DFT results

At the r²SCAN level, Y2Co3NiAs4 (P-4m2, tetragonal) shows a minimum Co–As interatomic distance of 2.30 Å, a minimum Ni–As interatomic distance of 2.42 Å and a minimum Y–As interatomic distance of 3.08 Å.
According to r²SCAN, CaNiSn (Pnma) has a Fermi-level density of states g(EF) in the presence of SOC of 0.55 per eV per atom.
According to r²SCAN+U, RbK2PuI6 (R3, rhombohedral) has a VBM offset between the two spin channels of 0.42 eV and an energy of the other spin channel's band edge above the conduction band minimum of 1.76 eV.
According to r²SCAN, AcPtH2 (R-3m, rhombohedral) has a plasma frequency of 4.32 eV, an rms band velocity at the Fermi level of 6.08 ×10⁵ m/s, a product of electrical resistivity ρ and carrier mean free path λ of 18.3 ×10⁻¹⁶ Ω m², a lowest free-carrier plasma energy of 4.22 eV, a maximum plasma energy ħω_p of 4.36 eV and a ρλ along the most favorable axis of 18.3 ×10⁻¹⁶ Ω m².
According to r²SCAN+rVV10, cubic perovskite CsAuCl3 (remark: metallic, and in good metals electrons carry most of the heat) has a B/G ratio of 2.60, a vl of 3.59 km/s, a sound velocity vT (shear mode) of 1.81 km/s, an average sound velocity of 2.03 km/s, a Debye temperature of 202 K and a κL,min of 0.45 W/m-K.
According to r²SCAN, L12 PdPt3 has a shear modulus of elasticity of 60.4 GPa, a tensile modulus of 167 GPa, a Poisson coefficient of 0.38, a mass density of 18.9 g/cm^3, a K of 240 GPa and a universal anisotropic index of 0.41.
At the r²SCAN level, MnCo3 (P4/mmm, tetragonal) shows a number of electrons in occupied 3d states per Mn atom of 5.8, a DOS-weighted average of E − EF over occupied Mn 3d states of -2.36 eV, a number of electrons in occupied 3d states per Co atom of 7.7 and a DOS-weighted average of E − EF over occupied Co 3d states of -3.06 eV.
At the r²SCAN level, CoPtGeAs (P3m1, trigonal) shows a minimum Co–As interatomic distance of 2.37 Å, a minimum Co–Ge interatomic distance of 2.45 Å and a minimum Pt–Ge interatomic distance of 2.54 Å.